Within r²SCAN, an interstitial O2 molecule in amorphous In-Ga-Zn oxide (In:Ga:Zn = 10:1:1) (charge -2, as a peroxide ion, with O bonded to In at 2.16 Å, In at 2.25 Å, and O bonded to Ga at 1.95 Å, In at 2.29 Å) (remark: a learned potential made the glass) is found to have an O–O bond distance of 1.465 Å, a highest defect-mode frequency in the harmonic, fixed-host approximation of 892 cm-1 and an average Bader charge of those O atoms of -0.70 e.
Within rev-vdW-DF2, SiBrI3 on Si-terminated tetragonal WSi2(112) (remark: this method missed its lab check; an adsorbate has partly split; some starts fell apart, so it may be short-lived) is found to have an adsorption energy ΔE_ads (exothermic negative) of -2.13 eV and a ΔE_form (ref. HBr(g), SiH4(g), HI(g), H2(g)) of -4.87 eV.
Within ωB97M-V/SMD//B3LYP-D4, the first intermediate in the aqueous cleavage of the Si-O bond of Si(OH)F2-OSi(OH)3 (a cluster model of SiO2) by F⁻ (3 further explicit waters, etchant at 1 mol/L, associative path; at this point: adduct) is found to have a Wiberg bond index (WBI) for the Si-O bond to the departing group of 0.69, an intrinsic atomic orbital partial charge on the central silicon atom of 2.00 e and an IAO atomic charge on the departing O atom of -1.03 e.
Within ωB97M-V//r²SCAN+rVV10, the reaction Al(PMe3)* + 3 F* → Al vacancy + AlF3(PMe3)(g) at a top Al atom (originally bonded to 5 F) on glassy AlF3 (surface area of 1.39 nm² per cell) (remark: not checked against measurements; a state may be metastable; one site of one small amorphous model) is found to have an E_des(etch product) of 3.74 eV.
Be-Zr co-doped wurtzite GaN with 8.33% Be and 8.33% Zr on the cation sites (zero pressure, one Ga40Be4Zr4N48 SQS) was studied in DFT-LDA (remark: the same calculation in r2SCAN+rVV10 missed its lab check), where its ε∞ (E ⊥ c) equals 6.00 and its ε∞ (E ∥ c) equals 6.23.
the reaction CH3CH* → CH3* + CH* on Co/Si-terminated CoSi(100) was studied in r²SCAN+rVV10//rev-vdW-DF2 (remark: not checked against measurements; the slab's lower magnetic state isn't used), where its reaction energy with each species adsorbed separately equals 0.03 eV.
The reaction Ru(tmm)(CO)3 → Ru(CO)3* + tmm* (Ru(tmm)(CO)3 = tricarbonyl(trimethylenemethane)ruthenium) at a full inhibitor layer of butanethiol (bound by BuSH → C4H9S* + H*; 5.1 per nm²) on bare (001) face of TiSi2 in the C54 structure (Strukturbericht notation) (A = 1.57 nm² per cell) was studied in r²SCAN+rVV10 (remark: not checked against measurements; a surface atom is drawn up, over an unknown barrier; from a constrained structure, not a true saddle; its electronic state is in doubt; other bonds change too; the slab has a lower form), where its ΔE‡ relative to the separated reactants equals 3.30 eV, its transition-state energy relative to the adsorbed state equals 3.73 eV and its change in transition-state energy on inhibition, inhibited minus uninhibited, most favourable site on each surface equals 6.01 eV.
Within r²SCAN+rVV10, Zr(NMe2)4 adsorbed on Ge(100)-(2×1), with one Cl on each dimer atom (molecular adsorption, coverage 0.78 nm⁻²) (remark: the gap nearly closes, so it's sensitive to the cell and method; at best metastable, as a reacted form is lower in r2SCAN+rVV10) is found to have a distortion energy of the surface on adsorption of 0.01 eV, an E_def(adsorbate) of 0.02 eV, a ΔE_int of the deformed adsorbate and slab of -0.67 eV and a nonlocal correlation contribution to the adsorption energy (dispersion) of -0.46 eV.